Simulation summary

thermal ALD of Ni2Al3 on Al-terminated Ni2Al3(10-11) from Ni(dmap)2, then AlI3, then H2, doses: 10 Pa for 2 s then 100 Pa for 10 s then 100 Pa for 10 s, with 5 s purges, dmap: 1-dimethylamino-2-propoxide; a mean-field microkinetic model on r2SCAN+rVV10//rev-vdW-DF2 (worse than guessing on published processes) (remark: this model missed its lab check; growth from the precursor alone may be false; the precursor already loosens a ligand as it lands; the model has no sink for the precursor's carbon, so any that stays limits growth; saturation is unsure, as dense layers rebuild the surface; no growth of Ni2Al3, with solid Al2O3 favoured; that may be false, as this functional puts deposition too far uphill); net Al growth per cycle (100 °C): 0.00 atoms/nm²; net Ni growth per cycle (100 °C): 0.00 atoms/nm²; net Al growth per cycle (200 °C): 0.00 atoms/nm²; net Ni growth per cycle (200 °C): 0.023 atoms/nm²
thermal ALD of CuAl2 on Al/Cu-terminated θ-CuAl2(101) from Cu(hfac)2, then AlH3(N(CH3)3), doses: 10 Pa for 2 s then 100 Pa for 10 s, with 5 s purges, hfac: hexafluoroacetylacetonate; a mean-field microkinetic model on optB88-vdW//rev-vdW-DF2 (worse than guessing on published processes) (remark: this model missed its lab check; the precursor already loosens a ligand as it lands; the model has no sink for the precursor's carbon, so any that stays limits growth; saturation is unsure, as dense layers rebuild the surface; the cycles deposit an excess of the co-reactant's metal, with solid Al2O3 favoured; the co-reactant alone keeps depositing its own metal); net Al growth per cycle (200 °C): 2300 atoms/nm²; net Cu growth per cycle (200 °C): 0.015 atoms/nm²; net Al growth per cycle (300 °C): 82000 atoms/nm²; net Cu growth per cycle (300 °C): 0.012 atoms/nm²; net Al growth per cycle (400 °C): 1e+06 atoms/nm²; net Cu growth per cycle (400 °C): 0.00 atoms/nm²
Ni(CH2CHCH2)2/Al(N(CH3)2)3/H2 thermal ALD process for NiAl on Al/Ni-terminated NiAl(110), doses: 10 Pa for 2 s then 100 Pa for 10 s then 100 Pa for 10 s, with 5 s purges; a mean-field microkinetic model on optB88-vdW//rev-vdW-DF2 (worse than guessing on published processes) (remark: this model missed its lab check; growth from the precursor alone may be false; the model has no sink for the precursor's carbon, so any that stays limits growth; the cycles deposit an excess of the co-reactant's metal, off the film's composition; the amount may depend on the film's assumed reach; the co-reactant alone keeps depositing its own metal; the cycles swing, perhaps falsely, and their mean is taken); net Al growth per cycle (400 °C): 49 atoms/nm²
thermal ALD of TiAl on Al-terminated γ-TiAl(110) from TiI4, then Al(CH3CH(CH2)CH3)3, doses: 10 Pa for 2 s then 100 Pa for 10 s, with 5 s purges; a mean-field microkinetic model on rev-vdW-DF2 (worse than guessing on published processes) (remark: this model missed its lab check; saturation is unsure, as dense layers rebuild the surface; no growth of TiAl, with solid TiC favoured; that may be false, as this functional puts deposition too far uphill); net Al growth per cycle (100 °C): 0.00 atoms/nm²; net Ti growth per cycle (100 °C): 0.032 atoms/nm²
thermal ALD of CuAl on Al/Cu-terminated η2-CuAl(001) (axes b < c < a) from Cu(hfac)2, then Al(CH3CH(CH2)CH3)3, doses: 10 Pa for 2 s then 100 Pa for 10 s, with 5 s purges, hfac: hexafluoroacetylacetonate; a mean-field microkinetic model on RPBE//rev-vdW-DF2 (worse than guessing on published processes) (remark: this model missed its lab check; the precursor already loosens a ligand as it lands; the model has no sink for the precursor's carbon, so any that stays limits growth; saturation is unsure, as dense layers rebuild the surface; no growth of CuAl, with solid C favoured; that may be false, as this functional puts deposition too far uphill); net Al growth per cycle (200 °C): 0.00 atoms/nm²; net Cu growth per cycle (200 °C): 0.00 atoms/nm²
thermal ALD, film: Al3Ta, starting surface: Al3Ta(110), Al-terminated, pulse sequence: TaCl5, Al(CH3)2Cl, H2, doses: 10 Pa for 2 s then 100 Pa for 10 s then 100 Pa for 10 s, with 5 s purges; a mean-field microkinetic model on r2SCAN+rVV10//rev-vdW-DF2 (worse than guessing on published processes) (remark: this model missed its lab check; saturation is unsure, as dense layers rebuild the surface; the cycles deposit an excess of the co-reactant's metal, off the film's composition, with solid C favoured; the amount may depend on the film's assumed reach; the co-reactant alone keeps depositing its own metal); net Al growth per cycle (400 °C): 110 atoms/nm²
thermal atomic layer deposition of ZrAl3 on the Al-terminated (110) surface of D0₂₃ ZrAl3 using sequential ZrI4, Al(CH3)3 and H2 pulses, doses: 10 Pa for 2 s then 100 Pa for 10 s then 100 Pa for 10 s, with 5 s purges; a mean-field microkinetic model on rev-vdW-DF2 (worse than guessing on published processes) (remark: this model missed its lab check; saturation is unsure, as dense layers rebuild the surface; no growth of ZrAl3, with solid ZrC favoured; that may be false, as this functional puts deposition too far uphill; a gap in growth may be false, as a full layer can jam in the model); net Al growth per cycle (200 °C): 0.00 atoms/nm²; net Zr growth per cycle (200 °C): 0.00 atoms/nm²
thermal atomic layer deposition of CoAl from CoCl2, followed by Al(CH3)2Cl and then H2, on the mixed Al/Co-terminated CoAl(110) surface, doses: 10 Pa for 2 s then 100 Pa for 10 s then 100 Pa for 10 s, with 5 s purges; a mean-field microkinetic model on RPBE//rev-vdW-DF2 (worse than guessing on published processes) (remark: this model missed its lab check; growth may be false or begin too cold, as the functionals may put it too far downhill; growth from the precursor alone may be false; self-limited growth, off the film's composition); net Al growth per cycle (300 °C): 0.52 atoms/nm²
thermal ALD of Al3Ti on Al-terminated Al3Ti(110) from TiCl4, then Al(CH3)2Cl, then H2, doses: 10 Pa for 2 s then 100 Pa for 10 s then 100 Pa for 10 s, with 5 s purges; a mean-field microkinetic model on optB88-vdW//rev-vdW-DF2 (worse than guessing on published processes) (remark: this model missed its lab check; saturation is unsure, as dense layers rebuild the surface; no growth of Al3Ti, with solid C favoured; that may be false, as this functional puts deposition too far uphill); net Al growth per cycle (400 °C): 0.30 atoms/nm²; net Ti growth per cycle (400 °C): 0.099 atoms/nm²
thermal ALD of RhAl on Al/Rh-terminated RhAl(110) from [RhCl(PF3)2]2, then Al(CH3)3, doses: 10 Pa for 2 s then 100 Pa for 10 s, with 5 s purges; a mean-field microkinetic model on r2SCAN+rVV10//rev-vdW-DF2 (worse than guessing on published processes) (remark: this model missed its lab check; growth from the precursor alone may be false; saturation is unsure, as dense layers rebuild the surface; self-limited growth, with solid C favoured; the cycles swing, perhaps falsely, and their mean is taken); net Al growth per cycle (400 °C): 9.7 atoms/nm²; net Rh growth per cycle (400 °C): 9.6 atoms/nm²